Computed values

Compound & Space group & Functional & Average interband contribution to Im(ε) in the 800–2500 nm range \\
\hline
V$_5$Ru$_2$ & C2/m & r2SCAN & 47 \\
Zr$_3$CBi & Cmmm & r2SCAN & 29 \\
La$_2$NiPt$_3$P$_4$ & P$\bar{4}$m2 & r2SCAN & 27 \\
NbZn$_3$Al$_3$ & R$\bar{3}$m & r2SCAN & 21 \\
TlCuScS3 & P21/m & r2SCAN & 4.5 \\
Ti5Re4Rh & P4/mmm & r2SCAN & 43 \\
Y$_3$PtZn$_3$Si$_2$ & P$\bar{6}$2m & r2SCAN & 25 \\
Ca2RhPdSn4 & Amm2 & r2SCAN & 24 \\
NdMn2Si2 & I4/mmm & r2SCAN & 21 \\
Ta$_2$Ni$_2$Ir & P4/mbm & r2SCAN & 29 \\
Ba$_2$ScMg$_2$Bi$_4$ & C2/m & r2SCAN+rVV10 & 5.7 \\
HfNiCu & Cmmm & r2SCAN & 14 \\
La$_3$Pd$_{12}$Ga & P4/mmm & r2SCAN & 20 \\
YbPdSn$_2$ & Cmcm & r2SCAN & 37 \\
Hf$_4$MoZn$_3$ & P4/mmm & r2SCAN & 32 \\
Ag$_2$Au$_9$In & P4/mmm & r2SCAN & 21 \\
HfNi$_3$Ga$_2$ & P6$_3$/mmc & r2SCAN & 30 \\
alpha-Nb$_2$C & Pnma & r2SCAN & 40 \\
Mg2IrZn & Cmcm & r2SCAN & 22 \\
LaRh2GaP & P4/nmm & r2SCAN & 29 \\
Pd$_{12}$InSn$_3$ & P4/mmm & r2SCAN & 38 \\
La$_3$Ir$_8$In & R3m & r2SCAN & 55 \\
Ca$_2$In$_2$Bi$_3$ & C2/m & r2SCAN+rVV10 & 8.8 \\
ZrAl$_3$ & Pmmn & r2SCAN & 31 \\
Fe2DySi2 & I4/mmm & r2SCAN & 27 \\
HfMnNiAl$_5$ & I4mm & r2SCAN & 32 \\
Nb$_2$Zn$_3$Ga$_3$ & Pmmm & r2SCAN & 15 \\
Ba2CaGa2 & R-3m & r2SCAN & 20 \\
RuRh$_2$Al$_8$ & Immm & r2SCAN & 17 \\
Hf$_8$Co$_2$Pt & C2/m & r2SCAN & 40 \\
Ta$_2$RuPt & C2/m & r2SCAN & 45 \\
Ba4SrAl5Sn & P-6m2 & r2SCAN & 22 \\